Computed values

Within PBEsol, HfTiVMoO₈ in P2 (remark: doubtful: the cell and its end members may not have kept one structure) is found to have an enthalpy of mixing ΔH_mix from the P2 end members HfTiV₂O₈ and HfTiMo₂O₈ of -16.70 meV per atom.